Calculated properties

B3LYP-D4/C-PCM run on Si-Si scission of SiF3-SiH2BH3⁻ by OH⁻, aqueous phase, B:Si cluster model, 1 M etchant, 3 more waters treated explicitly, associative channel (remark: this method missed its lab check; continuum solvation is poor at so high a charge) finished: Gibbs free energy increase at 25 °C between the two points that define the ωB97M-V barrier = 142.0 kJ mol⁻¹
RPBE//rev-vdW-DF2 run on reaction Ni(tmeda)Cl2* + Al(CH3)3* → Ni(tmeda)Cl* + Al(CH3)3Cl* on Ni(111), tmeda: tetramethylethylenediamine (remark: this method puts whole depositions too far uphill; a bond is so stretched that an adsorbate may be little more than its pieces) finished: Δ_rE for separately adsorbed species = -0.78 eV
G0W0@ωB97X-D3(BJ)//ωB97X-D3(BJ) run on gaseous PH2(hmds), name: (bis(trimethylsilyl)amino)phosphine finished: binding energy of occupied level 1, counted from the highest, with levels of like energy grouped = 9.1 eV, binding energy of occupied level 2, counted from the highest, with levels of like energy grouped = 9.3 eV, binding energy of occupied level 3, counted from the highest, with levels of like energy grouped = 10.8 eV, binding energy of occupied level 4, counted from the highest, with levels of like energy grouped = 11.5 eV, binding energy of occupied level 5, counted from the highest, with levels of like energy grouped = 12.2 eV, binding energy of occupied level 6, counted from the highest, with levels of like energy grouped = 13.1 eV
a mean-field microkinetic model on r2SCAN+rVV10//rev-vdW-DF2 (worse than guessing on published processes) run on thermal ALD of NiAl on Al/Ni-terminated NiAl(110) from Ni(iPr-amd)2, then Al(N(CH3)2)3, then H2, doses: 10 Pa for 2 s then 100 Pa for 10 s then 100 Pa for 10 s, with 5 s purges, iPr-amd: N,N'-diisopropylacetamidinate (remark: this model missed its lab check; the window may not be saturated; the precursor already loosens a ligand as it lands; the model has no sink for the precursor's carbon, so any that stays limits growth; no sign that the precursor is stable) finished: upper temperature limit of the ALD window (scanned from 50 to 400 °C) = 400 °C
HSE06 on r2SCAN geometries run on amorphous InGaZnO_x (In/Ga/Zn molar ratio 2/3/1), O atom (bonded to 2 In, 1 Ga and 1 Zn; 2.45 Å from the defect) at an O vacancy with one H 2.6 Å away (charge -1; as H on metal; the missing O was bonded to 3 In; the metals nearest to the vacant site are In at 1.5 Å, In at 2.0 Å, In at 2.3 Å, Ga at 3.1 Å and Zn at 3.2 Å) (remark: such values missed their lab check; a learned potential made the glass; metals trap two of the electrons, and in HSE06 such forms are almost never as stable as charge +1) finished: NQCC C_Q for ¹⁷O = 4.14 MHz
RPBE//rev-vdW-DF2 run on BH2* on hfac-precovered Rh(211) (1.7 hfac/nm²), 1.78 nm² cell, hfac: hexafluoroacetylacetonate (remark: the same calculation in rev-vdW-DF2 missed its lab check on clean surfaces; the layer has a lower arrangement that the search missed; the search may have missed a lower arrangement of the layer) finished: formation energy with BH3(g) and H2(g) as reference states = -1.82 eV
r2SCAN on HSE06 geometries run on diamond cubic Si (space group Fd-3m), Sn on Si's site next to interstitial Cr, charge +1, spin 5/2, about C2v symmetry, nucleus: Cr with 9 Si at 2.48 to 2.78 Å and 1 Sn at 2.84 Å, part of the defect and with the most spin (remark: transition-metal guests' couplings missed their lab check; the orbital term is left out, and may be large; in a test radical the isotropic part was over 25% off the all-electron value) finished: Fermi contact hyperfine coupling of ⁵³Cr = 7.41 MHz, ⁵³Cr dipolar hyperfine coupling A_dip (A∥ = A_iso + 2A_dip) = 0.00 MHz
PBEsol ΔSCF on r2SCAN+rVV10 geometries run on TiN(111) with a complete NH monolayer at the would-be N positions, F atom (bonded to Ti of the surface; accepting an H bond from N; one of 2 alike) of reacted SF6 (split into F4S (with no bond to the surface) and 2 × F (on Ti)), adsorbed at an areal density of 1.08/nm² (remark: not checked against measurements; an idealized termination; other products may be lower) finished: ΔBE(F 1s) vs. F bonded to S in SF6(g) (adsorbate-free surface work function Φ added) = -8.24 eV